Computed values

We ran r2SCAN on an O atom (bonded to 1 In, 1 Ga and 2 Zn at 1.83 to 2.42 Å) in amorphous In-Ga-Zn oxide (In:Ga:Zn = 3:1:2) (defect-free, quenched sample 6) (remark: such values missed their lab check; a learned potential made the glass; the sign means little, as η is near 1) and found that its C_Q(¹⁷O) is 3.57 MHz and its electric-field-gradient (EFG) asymmetry η is 0.93.